First-principles data

NiScIO6 (P-31c) / DFT-r2SCAN / occupation n_3d per Ni atom 8.2 / barycentre of the filled part of the Ni 3d band referenced to the valence band edge Ev -1.58 eV / occupation n_3d per Sc atom 1.1 / barycentre of the filled part of the Sc 3d band referenced to the valence band edge Ev -3.24 eV / occupation n_5p per I atom 1.4 / barycentre of the filled part of the I 5p band referenced to the valence band edge Ev -6.75 eV
K2CeCuCl8 (P-1) / r²SCAN+U+rVV10 / occupation n_3p per K atom 6.0 / barycentre of the filled part of the K 3p band referenced to the valence band edge Ev -11.27 eV / occupation n_5d per Ce atom 1.9 / occupation n_4f per Ce atom 1.0 / barycentre of the filled part of the Ce 4f band referenced to the valence band edge Ev -1.18 eV / occupation n_3d per Cu atom 9.3
BaCu4Se4 (I4/m) / DFT-r2SCAN / occupation n_5p per Ba atom 6.0 / occupied Ba 5p band center relative to the Fermi level -13.13 eV / occupation n_3d per Cu atom 9.7 / occupied Cu 3d band center relative to the Fermi level -2.37 eV / occupation n_4p per Se atom 4.9 / occupied Se 4p band center relative to the Fermi level -2.78 eV
Rb4Ce3HfSe8 (R-3m) / r²SCAN+rVV10 / occupation n_4p per Rb atom 6.0 / occupied Rb 4p band center relative to the Fermi level -12.77 eV / occupation n_5d per Ce atom 1.8 / occupation n_4f per Ce atom 1.3 / occupied Ce 4f band center relative to the Fermi level -0.96 eV / occupation n_5d per Hf atom 2.6
FeCuZn4 (C2/m) / DFT-r2SCAN / occupation n_3d per Fe atom 6.9 / occupied Fe 3d band center relative to the Fermi level -2.67 eV / occupation n_3d per Cu atom 9.8 / occupied Cu 3d band center relative to the Fermi level -3.46 eV / occupation n_3d per Zn atom 10 / occupied Zn 3d band center relative to the Fermi level -7.89 eV
C3H8AgN5O2 (P21) / r²SCAN+rVV10 / occupation n_2p per N atom 3.9 / barycentre of the filled part of the N 2p band referenced to the valence band edge Ev -5.42 eV / occupation n_1s per H atom 0.5 / barycentre of the filled part of the H 1s band referenced to the valence band edge Ev -7.47 eV
Na4Rh3IrSe8 (R-3m) / DFT-r2SCAN / occupation n_4d per Rh atom 8.0 / barycentre of the filled part of the Rh 4d band referenced to the valence band edge Ev -2.30 eV / occupation n_5d per Ir atom 7.7 / barycentre of the filled part of the Ir 5d band referenced to the valence band edge Ev -2.35 eV / occupation n_4p per Se atom 4.6 / barycentre of the filled part of the Se 4p band referenced to the valence band edge Ev -3.21 eV
KTlSeO4 (Cmcm) / DFT-r2SCAN / occupation n_3p per K atom 6.0 / barycentre of the filled part of the K 3p band referenced to the valence band edge Ev -11.48 eV / occupation n_6s per Tl atom 1.9 / barycentre of the filled part of the Tl 6s band referenced to the valence band edge Ev -2.65 eV / occupation n_6p per Tl atom 0.5 / barycentre of the filled part of the Tl 6p band referenced to the valence band edge Ev -2.70 eV
MgAgAuGa (F-43m) / DFT-r2SCAN / occupation n_4p per Ga atom 3.0 / occupied Ga 4p band center relative to the Fermi level -3.62 eV
Mg2HfRh5B2 (P4/mbm) / DFT-r2SCAN / occupation n_5d per Hf atom 2.9 / occupied Hf 5d band center relative to the Fermi level -3.04 eV / occupation n_4d per Rh atom 8.4 / occupied Rh 4d band center relative to the Fermi level -2.97 eV / occupation n_2p per B atom 2.5 / occupied B 2p band center relative to the Fermi level -4.56 eV
C7H4INO4 (P21/c) / r²SCAN+rVV10 / occupation n_2p per C atom 2.5 / barycentre of the filled part of the C 2p band referenced to the valence band edge Ev -5.29 eV / occupation n_1s per H atom 0.6 / barycentre of the filled part of the H 1s band referenced to the valence band edge Ev -6.52 eV / occupation n_2p per O atom 4.4 / barycentre of the filled part of the O 2p band referenced to the valence band edge Ev -4.26 eV
Co-Cl boracite (Co3B7O13Cl) (R3c) / r²SCAN+U / occupation n_3p per Cl atom 5.6 / barycentre of the filled part of the Cl 3p band referenced to the valence band edge Ev -2.46 eV
C13H8BrClFNO (P-1) / r²SCAN+rVV10 / occupation n_2p per F atom 5.2 / barycentre of the filled part of the F 2p band referenced to the valence band edge Ev -6.05 eV
EuMo(PO4)2 (P-1) / r²SCAN+U / occupation n_5d per Eu atom 0.9 / occupied Eu 5d band center relative to the Fermi level -5.02 eV / occupation n_4f per Eu atom 6.4 / occupied Eu 4f band center relative to the Fermi level -0.84 eV / occupation n_4d per Mo atom 3.9 / occupied Mo 4d band center relative to the Fermi level -3.54 eV
Fe2Ti3Sb(PO4)6 (P1) / r²SCAN+U / occupation n_3d per Fe atom 6.1 / barycentre of the filled part of the Fe 3d band referenced to the valence band edge Ev -4.42 eV / occupation n_3d per Ti atom 1.9 / barycentre of the filled part of the Ti 3d band referenced to the valence band edge Ev -5.34 eV / occupation n_5s per Sb atom 1.8 / barycentre of the filled part of the Sb 5s band referenced to the valence band edge Ev -6.74 eV
V3C (Cmcm) / DFT-r2SCAN / occupation n_3d per V atom 3.9 / occupied V 3d band center relative to the Fermi level -1.93 eV / occupation n_2p per C atom 3.5 / occupied C 2p band center relative to the Fermi level -4.31 eV